Calculated properties

Crystal	Symmetry	Method	Formation energy [eV/atom]
Pd-Au compound Pd₇Au₃	C2/m, No. 12	r2SCAN meta-GGA	-0.06